DFT results

When a neutral Al-on-In antisite in Hf9In2Al (P4/mmm) (24-atom cell) is calculated with HSEsol, the density of states N(E) averaged over approximately EF ± 0.4 eV is 0.665 states/eV per atom. When CaPdAl₂Ge (Fmm2, No. 42) is calculated with HSE06 hybrid DFT, the computed bandgap energy is 0.00 eV. We ran r2SCAN+SOC on BaLa₂Pt(112̄0) (R3̄m, No. 166) (6.3 Å film) and found that its computed bandgap energy is 0.00 eV. We ran r2SCAN+D3(BJ)-ATM on Rh₃Al₄(0001) (R3̄m, No. 166) (13.4 Å film) and found that its work function Φ is 4.49 eV. When Ta2Ni3 (P4/nmm) is calculated with HSE06 hybrid DFT, the density of states N(E) averaged over approximately EF ± 0.4 eV is 0.328 states/eV per atom. When the neutral carbon vacancy (VC) (next to 3 Si) in Sn₂Si₄C₃Ge₃ (P1, No. 1) (24-atom cell) is calculated with r2SCAN meta-GGA, the density of states N(E) averaged over approximately EF ± 0.4 eV is 0.181 states/eV per atom. We ran DFT-LDA on a phosphorus substitutional on nitrogen (PN) (site 1 of 3) in Al₅BN₃As₃ (P3m1, No. 156) (1 in 12) and found that its density of states N(E) averaged over approximately EF ± 0.4 eV is 0.102 states/eV per atom. We ran r2SCAN+rVV10 on an arsenic substitutional on tin (AsSn) in L12 Pd₃Sn (1 in 8) (remark: doubtful) and found that its substitution energy is 1.38 eV. We ran HSE06 hybrid DFT on Li₂UN₂(112̄0) (P3̄m1, No. 164) (3.4 Å film) and found that its net spin moment is 0.40 Bohr magnetons per atom. When Hf2TaS4Se2 (P-3m1) is calculated with rVV10, the enthalpy of formation is -1.36 eV atom⁻¹. We ran r2SCAN meta-GGA on the (100) facet of calcium triphosphide (CaP₃) (C2/m, No. 12) (7.9 Å film) and found that its CBM depth below vacuum is 4.00 eV. We ran HSE06 hybrid DFT on Ag substituting for Cu in Cu2SnTe3 (Cm) (1 in 10) and found that its density of states N(E) averaged over approximately EF ± 0.4 eV is 0.063 states/eV per atom. When Li substituting for Ge (site 3 of 5) in SnGe5S3Te3 (P1) (1 in 10) is calculated with DFT (PBEsol), the lattice parameter along the a axis is 4.041 Å, the b-axis length is 6.888 Å, the cell length c is 10.79 Å, the mean dopant–nearest-neighbour distance is 2.581 Å and the relative change in volume per atom is -2.831 %. We ran PET-MAD-S 1.6 (machine-learned potential) on the neutral indium vacancy (VIn) (site 2 of 3) in Ca₂RhIn₈ (P4/mmm, No. 123) (33-atom cell, from the pure elements) and found that its ΔEf is 1.01 eV. When Pt substituting for Ir in Ca2IrRh3 (R-3m) (1 in 4) is calculated with r2SCAN+rVV10 (remark: doubtful: it includes the strain energy of another functional's geometry), the substitution energy is -0.96 eV. When a neutral Li interstitial in In2Ga3As4Sb (I-4m2) (30-atom cell, from the pure elements) is calculated with MACE-MPA-0 (machine-learned potential), the ΔEf is -0.22 eV. We ran HSE06 hybrid DFT on the neutral rubidium vacancy (VRb) in Rb₂Zn₃O₄ (C2/c, No. 15) (36-atom cell, from the pure elements) (remark: doubtful: it includes the strain energy of another functional's geometry) and found that its ΔEf is 3.37 eV. We ran PET-OMat-S (machine-learned potential) on a neutral phosphorus-on-arsenic antisite defect (PAs) in Ga₄P₃As (P222₁, No. 17) (32-atom cell, from the pure elements) and found that its ΔEf is -0.20 eV. When a bromine substitutional on sulfur (BrS) in MoSTe (Pnma, No. 62) (1 in 8) is calculated with optB88-vdW (remark: doubtful: it includes the strain energy of another functional's geometry), the substitution energy is 1.45 eV. When In₂Ga₂PSb₃ (P3m1, No. 156) is calculated with HISS+SOC (remark: doubtful: so small a gap may close between the k-points), the computed bandgap energy is 0.06 eV. When CsH₂N(110) (P2₁/m, No. 11) (9.6 Å film) is calculated with PBEsol+D3(BJ), the IP is 2.87 eV. We ran TASK on Ba2Ca2As2O (I4/mmm) and found that its computed largest energy gap near the Fermi level is 1.618 eV and its computed occupied-unoccupied gap is 1.618 eV. We ran DFT (PBEsol) on the (11-20) surface of In2Al2PAs3 (P3m1) (4.1 Å film) and found that its surface energy σ is 0.52 J/m^2. When HfZr₂N(100) (Cmc2₁, No. 36) (6.4 Å film) is calculated with r2SCAN meta-GGA, the work function Φ is 3.12 eV.